Simulation summary

| compound | symmetry | case | theory | result | experimental value |
|---|---|---|---|---|---|
| barium rhodium silicide BaRhSi | P2_13 | -2% biaxial strain in the (110) plane | rMS-RPBEl | density of states within about 0.4 eV of the Fermi level 0.672 states/eV per atom | - |
| ordered Na0.5K2.5P | P3m1 | - | PBEsol+D3(BJ) | energy of formation -0.27 eV per atom | - |
| Na2MgSnS4 | I-42m | - | PET-MAD-S 1.6+D3(BJ) (machine-learned potential) | lowest optical phonon at the zone centre (negative if imaginary) 67.19 cm⁻¹ | - |
| Al4BN4As | R3m | - | EV93 | density of states within about 0.2 eV of the Fermi level 0.089 states/eV per atom | - |
| GeCl3 | R-3 | at 2 GPa | PBEsol0 | onset of strong absorption (10 per μm) 5.621 eV; extinction coefficient at 589 nm 0.000 | - |
| lead tin hafnium oxide Pb2SnHf3O9 | P4/mmm | - | r2SCAN | calculated smallest direct gap 2.577 eV | - |
| ZrSi6C3Ge4 | Imm2 | - | PET-OMAD-S (machine-learned potential) | volume 16.4 Å³ per atom | - |
| yttrium oxytelluride | I4/mmm | - | rSCAN | volume 19.0 Å³ per atom | - |
| intermetallic AuSnBi | I4mm | on the lattice of AgSnBi | N12-SX | calculated band gap 0.00 eV | - |
| Sc2Se2Te | Immm | -0.5% biaxial strain in the (001) plane | PET-OMat-S (machine-learned potential) | volume 27.0 Å³ per atom | - |
| HfNbCoGe2 | C2/m | +2% biaxial strain in the (001) plane, other dimensions held | MACE-MPA-0 (machine-learned potential) | energy relative to the unstrained cell 14.61 meV/atom; mean in-plane stress, positive in tension 6.883 GPa | - |
| Al2InScCu4S4Se4 | C2 | -2% biaxial strain in the (100) plane | r2SCAN | longest distance from Al to its first shell of neighbours 2.391 Å; strain normal to the (100) plane 2.007 % | - |
| niobium(IV) carbide | F-43m | - | r2SCAN | bulk modulus 216 GPa | NbC (Fm-3m): bulk modulus 307 GPa (initial value from lattice parameter compression, shock-based marker pressure scale, high-pressure X-ray diffraction) |
| Pb2ZrO4 | I4/mmm | - | HSE06 | calculated band gap 2.81 eV | - |
| intermetallic Cd2PtSn | Cmc2_1 | - | r2SCAN | lattice constant a 3.997 Å; lattice constant b 9.811 Å; lattice constant c 8.580 Å; density 10.63 g/cm³; mean distance to the nearest neighbour 2.776 Å; shortest distance from Cd to its first shell of neighbours 2.815 Å | - |
| intermetallic PdCo2PtSn2 | P3m1 | - | PBEsol | energy of formation -0.13 eV per atom | - |